Simulation summary

* MgCd2Se3 (space group Imm2): r2SCAN and r2SCAN+rVV10 ion-clamped dielectric constant 5.54, phonon contribution to the static permittivity 2.98, optical index n 2.35, birefringence 0.014, reflectivity below the band gap 0.163, electronic polarizability α_e 23.8 Å³ per formula unit